First-principles data

| formula | symmetry | functional | calculated G0W0+SOC direct band gap [eV] | calculated E<sub>g</sub>,dir − E<sub>g</sub> (G0W0+SOC) [eV] |
|---|---|---|---|---|
| Be3Te8SeO16F12 | Pm | G0W0@r2SCAN (with r2SCAN's spin-orbit coupling added) | 6.18 | 0.07 |
| LiBaAs | #187 | G0W0@r2SCAN (with r2SCAN's spin-orbit coupling added) | 1.41 | 0.00 |
| AsS<sub>2</sub> | #4 | G0W0@r2SCAN (with r2SCAN's spin-orbit coupling added) | 2.36 | 0.00 |
| γ-InSe | R3m | G0W0@r2SCAN (with r2SCAN's spin-orbit coupling added) | 1.41 | 0.00 |